First-principles data

At the hybrid DFT (HSE06) level, K4ThO4 [C2/m, #12] shows a Debye temperature from elastic constants of 250.1 K. According to DFT (LDA), BaCaHgP2 [P1, #1] (P1 order with 50% unlike pairs) (remark: doubtful: it includes the strain energy of another functional's geometry) has an E_f of -0.95 eV atom⁻¹. According to PET-OMat-S (machine-learned potential), V3Mo2Cr4 [P-3m1, #164] (+4.5% shear strain between [1-100] and [11-20]) has a ΔE vs. the undeformed cell of 6.311 meV/atom and a shear component of the stress tensor of 3.472 GPa. According to PET-OMAD-S (machine-learned potential), InAl7N2P6 [Pmm2, #25] has an E_f of -0.50 eV atom⁻¹. According to DFT (r2SCAN), TiNbSi2As2 [P4mm, #99] has an E_f of -0.67 eV atom⁻¹. At the GFN1-xTB (tight binding) level, B2NAs [P3m1, #156] (remark: doubtful: it relaxed to a cell whose proportions differ from the given one's by over 8%) shows an average DOS within approximately ±0.4 eV of the Fermi level of 0.216 states/eV per atom. According to r2SCAN+D3(BJ), NbS2 [P-6m2, #187] has an average DOS within approximately ±0.4 eV of the Fermi level of 0.687 states/eV per atom. At the hybrid DFT (HSE06) level, Fe10CoPt [P-1, #2] shows an E_f of -0.21 eV atom⁻¹. At the MACE-MPA-0 (machine-learned potential) level, NaGaAsH [P63mc] (remark: without LO-TO splitting) shows a highest optical phonon frequency at Γ of 1499 cm^-1. According to DFT (r2SCAN), RuPt2AgAl4 [R-3m, #166] has an E_f of -0.78 eV atom⁻¹. At the PET-MAD-S 1.6+D3(BJ) (machine-learned potential) level, ZnHg3Se2Te2 [Cmm2, #35] shows a mean atomic volume of 30.1 Å^3/atom. At the PBEsol+U level, ordered Zr0.5Ti0.5O2 [I41md, #109] shows an electron effective mass m* of 1.09 m0. At the DFT-PBEsol level, PtNi3 [I4/mmm, #139] (no spin) shows an average DOS within approximately ±0.4 eV of the Fermi level of 2.038 states/eV per atom and a total energy minus that of the run with ferromagnetic starting moments of 40.86 meV per Ni atom. According to DFT-PBEsol, RbKCu4Cl4I2 [Pm, #6] (+4.5% biaxial strain in the (100) plane) has an electron effective mass m* of 0.36 m0. At the DFT-PBEsol level, NiPd5 [C2/m] shows an average DOS within approximately ±0.2 eV of the Fermi level of 1.662 states/eV per atom, a spin polarisation near the Fermi level of -56.84 % and a highest spin moment of any atom of 1.014 μ_B. According to DFT-PBEsol, Mo2RuCo5 [Amm2] has an average DOS within approximately ±0.2 eV of the Fermi level of 0.919 states/eV per atom.